- cleavage of CH3C(CH3)N* into CH3C(CH2)N* and H* on the Al/Cu-terminated (101) surface of θ-phase CuAl2: optB88-vdW//rev-vdW-DF2 (remark: not checked against measurements) reaction energy with each species adsorbed separately 0.34 eV